Task: estimate the r²SCAN+rVV10 result for In₆As₂Se₅S (space group Pm).
Answer: bulk elastic modulus 36 GPa

Task: estimate the DFT-r2SCAN result for MnCo (space group P4/mmm).
Answer: bulk elastic modulus 134 GPa

Task: estimate the DFT-PBEsol result for Ba₂ZnHfGeO₃ (space group P4/nmm).
Answer: bulk elastic modulus 96 GPa

Task: estimate the r²SCAN+rVV10 result for TaTeSe (space group P3̄m1).
Answer: bulk elastic modulus 40 GPa

Q: What does DFT-r2SCAN give for Hf₅Re₁₂Os₁₂ (space group I4̄3m)?
A: The bulk elastic modulus is 329 GPa.

Q: What does DFT-r2SCAN give for LiPr₂SbO₆ (space group P2₁/c)?
A: The bulk elastic modulus is 107 GPa.

Q: What does r²SCAN+rVV10 give for Cu₂MgSiS₄ (space group I4̄2m)?
A: The bulk elastic modulus is 84 GPa.

Q: What does DFT-r2SCAN give for NiPSe (space group P213)?
A: The bulk elastic modulus is 118 GPa.

Task: estimate the DFT-r2SCAN result for CuRhZrS₄ (space group P4₁22).
Answer: bulk elastic modulus 103 GPa

Task: estimate the DFT-r2SCAN result for Cs₂MgHg₂Te₄ (space group Ibam).
Answer: bulk elastic modulus 15 GPa

Q: What does DFT-PBEsol give for ScTi₅NbN₇ (space group R3̄m)?
A: The bulk elastic modulus is 294 GPa.

Task: estimate the DFT-r2SCAN result for Pt₉Al (space group P6̄2m).
Answer: bulk elastic modulus 260 GPa

Q: What does DFT-r2SCAN give for RhB₈ (space group P3̄m1)?
A: The bulk elastic modulus is 225 GPa.

Q: What does DFT-r2SCAN give for TiPd₄Zn₃ (space group Im3̄m)?
A: The bulk elastic modulus is 157 GPa.

Q: What does DFT-r2SCAN give for RhAuSn2 (space group Pmma)?
A: The bulk elastic modulus is 114 GPa.

Task: estimate the DFT-r2SCAN result for K₂AuBi (space group Cmcm).
Answer: bulk elastic modulus 17 GPa